DFT results

Task: estimate the GGA-PBE result for CNTiV [R3m].
Answer: lattice constant a 2.972 Å and lattice constant c 14.64 Å

Q: What does r²SCAN give for Se substituting for N (site 4 of 4) in ScInN2 [P2/m] (16.7% Se)?
A: The lattice constant a is 6.321 Å, the b-axis lattice constant is 3.293 Å, the lattice constant c is 8.324 Å, the average distance from the dopant site to its 6 nearest neighbors is 2.742 Å and the relative change in mean atomic volume is 18.80 %.

Q: What does GGA-PBEsol give for As on the Se site (AsSe) in N2SeTh2 [I4/mmm] (1 in 5)?
A: The lattice constant a is 3.978 Å, the lattice constant c is 12.48 Å, the average distance from the dopant site to its 22 nearest neighbors is 3.706 Å and the relative change in mean atomic volume is -0.287 %.

Q: What does GGA-PBEsol give for α-CsCl [Pm-3m]?
A: The lattice constant a is 4.071 Å, the density is 4.144 g/cm3, the avg. NN distance rNN is 3.525 Å and the average distance between Cl and its 8 nearest neighbours is 3.525 Å.
Measurements on CsCl (Pm-3m) find a = 4.123 Å and a density of 3.99 g/cm³ (CsCl structure, 295 K).